Computed values

At the optB88-vdW//rev-vdW-DF2 level, the reaction Ti(CH3)(Cp)* → Ti(CH3)* + (Cp)* on Si-terminated TiSi(210) (axes b < c < a) (remark: this method puts whole depositions too far uphill) shows a surface reaction energy ΔE, each adsorbate in its own cell of 1.44 eV. According to HSE06-D3(BJ)//r²SCAN+rVV10, the ligand transfer O* + SOCl2 → O-SOCl* + Cl*, which hands Cl to a top W atom (originally bonded to 5 O) on pristine monoclinic WO3(001) (in-plane supercell area: 1.08 nm2) (remark: not checked against measurements; other bonds change too) has a product energy with respect to the separated reactants of -0.20 eV. At the HSE06-D3(BJ)//r²SCAN+rVV10 level, the reaction Hacac → acac* + H* (by O-H scission; Hacac = acetylacetone (enol)) on amorphous HfO2 with 6.7 OH per nm² (1.19 nm² cell) (remark: not checked against measurements; one patch of a glass that a learned potential made) shows an adsorbed-product state energy with respect to the isolated reactants of -1.34 eV. According to r²SCAN+rVV10//rev-vdW-DF2, the reaction cyclo[C(C(CH2)(CH3))CHCHC(CH3)(O)CHCH]* + O* → cyclo[C(C(CH)(CH3))CHCHC(CH3)(O)CHCH]* + OH* on Ru(10-11) (remark: not checked against measurements) has a surface reaction energy ΔE, each adsorbate in its own cell of 0.35 eV. At the optB88-vdW//rev-vdW-DF2 level, the reaction Zn(hfac)* → Zn* + hfac* on Ir(111) (hfac: hexafluoroacetylacetonate) (remark: this method puts whole depositions too far uphill) shows a surface reaction energy ΔE, each adsorbate in its own cell of 0.41 eV. At the RPBE//r²SCAN+rVV10 level, the etch step *CuCl + *Cl → CuCl2(g) (the Cu is an adatom, and takes Cl from the terrace) on Cu(100) with 1.0 Cl per nm² on its terrace (1.01 nm² cell) (remark: not checked against measurements) shows a reaction energy to the adsorbed products, before desorption of -0.14 eV. At the rev-vdW-DF2//r²SCAN+rVV10 level, the reaction O-H* + HfI4 → O-HfI3* + HI (first ligand exchange) on hydroxylated α-Al2O3(0001), with 15.3 bridging OH per nm² (1.37 nm² cell) (remark: not checked against measurements) shows an energy change on going from the separated reactants to the separated products of -1.35 eV, an overall reaction energy at the best site found, separated reactants to separated products of -1.87 eV, a reaction energy ΔE, separated reactants → adsorbed products (before desorption) of -1.74 eV and an energy needed to release the adsorbed product into the gas phase of 0.40 eV. At the optB88-vdW//rev-vdW-DF2 level, the elementary step CH3CH2CH2CH* + * → CH3CH2CH2C* + H* on CoSi2(111) with Si termination (remark: not checked against measurements) shows a surface reaction energy ΔE, each adsorbate in its own cell of 0.70 eV. According to ωB97M-V//r²SCAN+rVV10 with a CCSD(T) cluster correction, the reaction SiH2(g) + H* → SiH3* (insertion in a surface bond) at a surface Si atom that is rebonded to a step on H/Si(001)-(2×1) with rebonded SB-type steps (4.73 nm² simulation cell) (remark: not checked against measurements; a structure isn't fully relaxed) has an E_rxn (product vs. separated reactants) of -2.73 eV. At the rev-vdW-DF2 level, the reaction Sc(Me-amd)(Cp)* → Sc(Cp)* + Me-amd* on Al/Sc-terminated Al3Sc(111) (Me-amd: N,N'-dimethylacetamidinate) (remark: this method puts whole depositions too far uphill) shows a surface reaction energy ΔE, each adsorbate in its own cell of 0.58 eV. At the r²SCAN+rVV10//rev-vdW-DF2 level, the surface reaction CC(O)CHCO_ads → CHC(C)O_ads + CO_ads over Mo(111) (remark: not checked against measurements) shows a surface reaction energy ΔE, each adsorbate in its own cell of -0.16 eV. According to HSE06-D3(BJ)//r²SCAN+rVV10, the reaction O-H* + HfI4 → O-HfI3* + HI at a full inhibitor layer of butylphosphonic acid (bound by BuPO3H2 + OH* → PC4H10O3* + H2O; 3.4 per nm²), less one molecule per cell, on a-SiO2 with a surface OH coverage of 4.1 per nm² (1.45 nm² periodic slab model) (remark: not checked against measurements; one patch of a glass that a learned potential made; the separated products may be too high; the slab has a lower form) has a ΔEr for non-interacting reactants going to non-interacting products of -1.03 eV. At the optB88-vdW//rev-vdW-DF2 level, the reaction SiCl3CH3* → CH3* + SiCl3* on Si-terminated MnP-type RhSi(011) (axes b < a < c) (remark: not checked against measurements) shows a surface reaction energy ΔE, each adsorbate in its own cell of -0.87 eV. According to RPBE//rev-vdW-DF2, chlorine transfer from adsorbed SiCl2F to the Si-terminated (10-11) surface of hexagonal MoSi2 to form adsorbed SiClF (remark: not checked against measurements) has a surface reaction energy ΔE, each adsorbate in its own cell of -0.54 eV. At the optB88-vdW//r²SCAN+rVV10 level, the reaction O-H* + Hf(MeCp)2Me(OMe) → O-Hf(MeCp)2(OMe)* + CH4 (Hf(MeCp)2Me(OMe) = methoxo(methyl)bis(methylcyclopentadienyl)hafnium) on Cu2O(100) with 5.6 bridging OH per nm² (a model of copper's native oxide) (1.43 nm² cell) (remark: not checked against measurements) shows an adsorbed-product state energy with respect to the isolated reactants of -2.62 eV, a ΔEr for non-interacting reactants going to non-interacting products of -2.35 eV and an energy cost of desorbing the volatile by-product of 0.27 eV. At the RPBE//rev-vdW-DF2 level, the reaction SiClF2* → SiF2* + Cl* on Si-terminated PtSi(011) (axes b < a < c) (remark: not checked against measurements) shows a surface reaction energy ΔE, each adsorbate in its own cell of -0.13 eV.